{"compound": "Zn3PAs", "space_group": "Cmme", "method": "GGA-PBEsol", "energy of formation [eV/atom]": 0.04}
{"compound": "SiGe", "space_group": "P1", "system": "at 10 GPa", "method": "GGA-PBE", "volume [Å³/atom]": 17.7}
{"compound": "YBCO (YBa2Cu3O7)", "method": "rSCAN", "calculated band gap [eV]": 0.00}
{"compound": "rhombohedral TaSi4C5", "space_group": "R3m, No. 160", "method": "PET-OMat-S (machine-learned potential)", "remark": "without LO-TO splitting", "top optical phonon [cm-1]": 846}